{"compound": "BaInCr₂O₈", "space_group": "P-3", "method": "r2SCAN+U", "logarithmic volume derivative of the magnetic moment": -0.08, "bulk modulus B [GPa]": 25.5}
{"compound": "Ba₃MgW₂O₉", "space_group": "C2", "method": "r2SCAN+U", "hole effective mass along the b axis [m_0]": 2.4, "hole effective mass at 3° from the c axis [m_0]": 3.3, "m_h* (3° from a*) [m_0]": 5.3}
{"compound": "Ba₂Ag₃US₆", "space_group": "C2/m", "method": "r2SCAN+rVV10", "highest spin moment in any atom-centred sphere [μB]": 1.21}
{"compound": "Ba3Cu2RuO9", "space_group": "C2/m", "method": "r2SCAN+U", "O 2p orbital occupancy per atom": 5.0, "occupied O 2p band centre relative to E_F [eV]": -2.50}
{"compound": "YbCuGa₃", "space_group": "C2/m", "method": "DFT (r2SCAN)", "reflectance at 450 nm [%]": 52, "reflectance at 550 nm [%]": 58, "reflectance at 633 nm [%]": 54, "reflectance at 650 nm [%]": 53}
{"compound": "Ba₆Pd₂Ag", "space_group": "P-31m", "method": "DFT (r2SCAN)", "barium 5d density of states at the Fermi energy per eV per barium atom": 0.59, "palladium 4d density of states at the Fermi energy per eV per palladium atom": 0.039, "silver 4d density of states at the Fermi energy per eV per silver atom": 0.011}
{"compound": "MnNiCuGa", "space_group": "F-43m", "method": "DFT (r2SCAN)", "DOS at the Fermi level [per eV per atom]": 0.37}
{"compound": "SrInSnH", "space_group": "P3m1", "system": "Mössbauer hyperfine parameters of 119Sn", "method": "r2SCAN+rVV10", "Sn isomer shift relative to CaSnO₃ or SnO₂ [mm/s]": 1.87, "quadrupole splitting ΔE_Q of Sn [mm/s]": 0.83, "electric field gradient V_zz at Sn [×10²¹ V/m²]": -10.0, "EFG asymmetry (Sn)": 0.00}
{"compound": "FrICl₆", "space_group": "R-3m", "method": "r2SCAN+rVV10", "first-neighbor distance r(I–Cl) [Å]": 2.49, "first-neighbor distance r(Fr–Cl) [Å]": 3.64}
{"compound": "Y3RhPt2AlSn2", "space_group": "Amm2", "method": "DFT (r2SCAN)", "mean atoms-in-molecules (AIM) basin volume for Y [Å3]": 14.9, "mean atoms-in-molecules (AIM) basin volume for Rh [Å3]": 25.0, "mean atoms-in-molecules (AIM) basin volume for Pt [Å3]": 29.5, "mean atoms-in-molecules (AIM) basin volume for Al [Å3]": 11.2, "mean atoms-in-molecules (AIM) basin volume for Sn [Å3]": 23.6}
{"compound": "SrCoRhAs₂", "space_group": "I-4m2", "method": "DFT (r2SCAN)", "highest spin moment in any atom-centred sphere [μB]": 1.47}
{"compound": "Ta₂PdS₆", "space_group": "C2/m", "method": "HSE06+SOC", "smallest principal electron effective mass [m_0]": 0.17, "electron effective mass along the heaviest direction [m_0]": 16, "electron effective mass m_n* (density of states) [m_0]": 3.3, "CB effective density of states at 300 K [per cm³]": 1.5e+20, "hole effective mass m_h* [m_0]": 0.28, "hole effective mass along the lightest direction [m_0]": 0.11}
{"compound": "VI₂·2H₂O", "space_group": "P-1", "method": "hybrid DFT (HSE06)", "calculated E_g^dir [eV]": 3.84, "calculated SOC-corrected band gap [eV]": 3.68}
{"compound": "CuAl", "space_group": "I4₁/amd", "method": "DFT (r2SCAN)", "reflectance at 450 nm [%]": 64, "reflectance at 550 nm [%]": 73, "reflectance at 633 nm [%]": 79, "reflectance at 650 nm [%]": 80}
{"compound": "YSc₅Mg₄", "space_group": "P4/mmm", "method": "DFT (r2SCAN)", "magnetisation μ_0M [T]": 0.012, "degree of spin polarisation at the Fermi energy [%]": 1}
{"compound": "La₂Ga₃Al₅", "space_group": "Ibam", "method": "DFT (r2SCAN)", "DOS at the Fermi level [per eV per atom]": 0.52}
{"compound": "Tl2FePu3O12", "space_group": "C2/m", "method": "DFT (r2SCAN)", "Fe-site μ_spin magnitude (incl. SOC) [μB]": 3.69, "net spin magnetisation including spin-orbit coupling [μB per formula unit]": 9.69}
{"compound": "Tl₂TiBr₂F₄", "space_group": "I4/mmm", "method": "DFT (r2SCAN)", "average electron effective mass [m_0]": 10.00}
{"compound": "Ti₉O₂N₄", "space_group": "P-3c1", "method": "DFT (r2SCAN)", "elastic modulus c11 [GPa]": 428, "elastic modulus c12 [GPa]": 129, "elastic modulus c13 [GPa]": 137, "elastic modulus c33 [GPa]": 420, "elastic modulus c44 [GPa]": 128, "elastic modulus c14 [GPa]": 6.5}
{"compound": "CeP₅", "space_group": "P2₁/m", "method": "r2SCAN shifted to the HSE06 gap", "calculated excess of the optical onset over the energy gap [eV]": 0.31, "direct absorption edge (α = 10 μm⁻¹) [eV]": 1.86, "absorption coefficient at 589 nm from direct transitions [per μm]": 16, "maximum theoretical PV efficiency for a 0.5-micrometer-thick absorber (direct absorption only) [%]": 7.9}
{"compound": "PbN₂Br₂", "space_group": "C2/m", "method": "r2SCAN+rVV10", "calculated band-gap energy [eV]": 3.1}
{"compound": "AmIBr", "space_group": "Pnma", "method": "r2SCAN+rVV10", "onset of opposite-spin states below the top of the valence band [eV]": 2.45, "energy separation between the spin-up and spin-down conduction band minima [eV]": 0.49}
{"compound": "Ag₅In₂Cl₁₂", "space_group": "C2/m", "method": "r2SCAN+rVV10", "ΔE_f [eV per atom]": -1.0}
{"compound": "TiAuGa2", "space_group": "P4/mmm", "method": "DFT (r2SCAN)", "Ga 4p orbital occupancy per atom": 2.3, "occupied Ga 4p band centre relative to E_F [eV]": -4.02}